Simulation summary

r²SCAN predicts that tetragonal Co₂YSi₂ (space group I4/mmm, #139) has a main component V_zz of the EFG tensor at Y of -2.30 ×10²¹ V/m², a η of the EFG at Y of 0.00, a main component V_zz of the EFG tensor at Co of -3.83 ×10²¹ V/m², a η of the EFG at Co of 0.00, a magnitude of C_Q(Co) of 38.9 MHz and a highest zero-field quadrupole resonance frequency of the Co nuclei of 8.34 MHz. r2SCAN+U gives monoclinic Co₃SbP₄O₁₆ (space group Pm, #6) an energy above the hull (EAH) of 78 meV per atom, a crystal density of 4.09 g/cm³ and a formation energy with SOC of -1.983 eV per atom.